## Cu5Ag2 (space group I4/mmm)
DFT (r2SCAN) results
formation enthalpy: 0.06 eV per atom

## FeMoV6 (space group Cmmm)
MACE-MPA-0 (machine-learned potential) results
formation enthalpy: -0.09 eV per atom

## ZnBa2TeO6 (space group R-3m)
hybrid DFT (HSE06) results
formation enthalpy: -2.09 eV per atom

## In3Pt (space group I4/mmm)
DFT (PBEsol) results
formation enthalpy: -0.04 eV per atom

## Al3GaB2N6 (space group P3m1)
rSCAN results
remark: doubtful: it includes the strain energy of another functional's geometry
formation enthalpy: -1.03 eV per atom

## RhScSi (space group Pnma)
DFT (LDA) results
remark: doubtful: it includes the strain energy of another functional's geometry
formation enthalpy: -1.18 eV per atom

## Bi2AcLi2Na (space group P-3m1)
hybrid DFT (HSE06) results
formation enthalpy: -0.86 eV per atom

## OsS2I12 (space group C2/m)
rMS-RPBEl results
remark: doubtful: it includes the strain energy of another functional's geometry
formation enthalpy: 0.21 eV per atom